Q: What does PBE force theorem, mean field give for Ba2 Br2 Cr1 S2 (space group #139) (transition: Néel)?
A: The mean-field Néel temperature by the force theorem is 414 K.